Simulation summary

At the HSE06 ΔSCF on r²SCAN+rVV10 geometries level, a C atom (in a molecule with no bond to the surface; bonded to 2 H and 2 C; one of 2 alike) of intact adsorbed 3-hexyne on (101) face of alpha-cristobalite SiO2 carrying 4.9 hydroxyls per square nanometre as single silanols (surface coverage 0.61 nm⁻²) (remark: its lab check passed, but had no case like this) shows a C 1s core ionization energy (relative to the vacuum level of the surface with no adsorbate, calibrated using one experimental peak) of 290.98 eV.